First-principles data

When CaBaSiSeS₃ (Pnma, #62) is calculated with r²SCAN+U ΔSCF, the Stokes shift of the Eu²⁺ emission is 0.39 eV.
We ran r²SCAN+U ΔSCF on Sr₃PO₄N (Cc, #9) and found that its Stokes shift of the Eu²⁺ emission is 0.34 eV.
When SrHI (P4/nmm, #129) is calculated with r²SCAN+U ΔSCF, the Stokes shift of the Eu²⁺ emission is 0.42 eV.